Computed values

Sr2CdGe3(PO4)6 (space group Cm, monoclinic) was studied in r²SCANh, where its magnetic moment equals 0.00 μB per atom.